Simulation summary

formula & symmetry & system & theory & mean atomic volume [Å³ per atom] \\
\hline
Ir₄NiPd₃Si₄ & I-42m & - & r2SCAN & 14 \\
AlBr2I & P-1 & at 2 GPa & r²SCAN+D3(BJ) & 31 \\
Al₃MnRh₂ & P4/mmm & +3% biaxial strain parallel to (110) & MS1 & 14 \\
Cd₂Co₂Ge & P-3m1 & - & r2SCAN & 16 \\